1. orthorhombic MgZnYSi2 in Pmmm: HSE06 (remark: doubtful: the cell and its end members may not have kept one structure) mixing enthalpy with respect to P4/mmm Mg2YSi2 and P4/mmm Zn2YSi2 -13.13 meV per atom
2. MgZn3Y2Si4 in Fmmm: HSE12 (remark: doubtful: the cell and its end members may not have kept one structure) mixing enthalpy with respect to P4/mmm Mg2YSi2 and P4/mmm Zn2YSi2 0.753 meV per atom